Simulation summary

1. barium strontium gold phosphide (BaSrAuP) (F-43m): LDA calculated minimum direct band gap 0.732 eV
2. MgCaCs<sub>2</sub>I<sub>2</sub>Br<sub>4</sub> (I4/mmm): DD-r2SCANH calculated minimum direct band gap 6.146 eV
3. HgCd3Te4 (I-42m): HSE calculated minimum direct band gap 1.086 eV; vs experiment: Cd0.75Hg0.25Te (alloy, F-43m): optical gap 1.15 eV (film, electrodeposited as x = 0.72, annealed at 300 C with Hg loss, optical absorption)
4. ZnMgSi<sub>2</sub>Sb<sub>3</sub>P (P1), under uniaxial strain of +0.8% in the [001] direction: TASK calculated minimum direct band gap 1.550 eV
5. AgAlS<sub>2</sub> (silver aluminum sulfide) (P3m1), -2.4% (11-20) biaxial strain, out-of-plane dimension fixed: WC calculated minimum direct band gap 2.090 eV; vs experiment: unstrained AgAlS2 (chalcopyrite, I-42d): band gap 3.13 eV
6. barium lead oxide (BaPb<sub>3</sub>O<sub>4</sub>) (I4mm), under uniaxial strain of -0.75% in the [100] direction: HSE calculated minimum direct band gap 3.260 eV
7. YPSe4 (P-1): TASK calculated minimum direct band gap 2.383 eV
8. Cd3ZnS4 (P-43m), at 3 GPa: SG4 calculated minimum direct band gap 1.376 eV
9. AlBN<sub>2</sub> (Pmc2<sub>1</sub>): vdW-DF3-opt1 calculated minimum direct band gap 4.596 eV
10. HfMo2O8 (P-3m1): HSE06+D3 calculated minimum direct band gap 4.944 eV
11. PbHf<sub>2</sub>SiO<sub>8</sub> (Cmm2): r2SCAN50 calculated minimum direct band gap 6.298 eV
12. La<sub>2</sub>Cs<sub>2</sub>SSe<sub>3</sub> (P3m1), under biaxial strain of -0.75% in the (0001) plane: HSE calculated minimum direct band gap 3.311 eV
13. barium strontium tin oxide (BaSr<sub>3</sub>Sn<sub>4</sub>O<sub>12</sub>) (P4/mmm): GGA-PBEsol calculated minimum direct band gap 1.980 eV
14. magnesium cadmium telluride (MgCd<sub>2</sub>Te<sub>3</sub>) (Cmc2<sub>1</sub>), under uniaxial strain of -0.75% in the [001] direction: DSH calculated minimum direct band gap 2.618 eV
15. cesium rubidium gold phosphide (Cs<sub>3</sub>RbAu<sub>2</sub>P<sub>2</sub>) (Pm): HSE calculated minimum direct band gap 1.391 eV
16. Al<sub>2</sub>O<sub>3</sub> (alumina) (C2/m): DD-RSH-CAM+SOC calculated minimum direct band gap 8.744 eV; vs experiment: Al2O3 (α, R-3c): band gap 8.8 eV (direct)
17. Ga<sub>3</sub>InP<sub>3</sub>Sb (P3m1), under biaxial strain of +0.8% in the (11-20) plane: HSE calculated minimum direct band gap 0.310 eV, energy relative to the unstrained structure 1.509 meV/atom, mean in-plane normal stress in the tension-positive convention 1.261 GPa
18. rubidium beryllium fluoride (RbBe<sub>2</sub>F<sub>5</sub>) (C2), sheared by +4.5% between the [010] and [100] axes: LDA calculated minimum direct band gap 6.910 eV
19. lithium mercury aluminum selenide (LiHg<sub>2</sub>AlSe<sub>4</sub>) (I-4), +3% (110) biaxial strain, out-of-plane dimension fixed: WC calculated minimum direct band gap 0.708 eV
20. GaIn<sub>2</sub>TeSe<sub>2</sub> (P3m1), under uniaxial strain of -1.6% in the [11-20] direction: HISS calculated minimum direct band gap 0.948 eV
21. CoCs<sub>2</sub>S<sub>2</sub>F (P-3m1), under uniaxial strain of +1.5% in the [0001] direction: HSE calculated minimum direct band gap 2.258 eV, energy relative to the unstrained structure 1.442 meV/atom, longitudinal stress in uniaxial tension (+) or compression (−) 1.397 GPa
22. MgB2C2 (Pnnm), at 5 GPa: GLLB-SC calculated minimum direct band gap 2.820 eV
23. tetragonal YNbO4 (I41/a), +2.4% biaxial strain in the (001) plane, other dimensions held: PBE0 calculated minimum direct band gap 6.288 eV; vs experiment: unstrained YNbO4 (C2/c): optical gap 4.3 eV (luminescence excitation spectrum)
24. In2Ga2AsP2Sb (P2), at 1.5 GPa: HSE calculated minimum direct band gap 0.686 eV